formula; symmetry; functional; remark; formation energy [eV/atom]
MgY6Ru5; Immm; rev-vdW-DF2; doubtful: it includes the strain energy of another functional's geometry; -0.30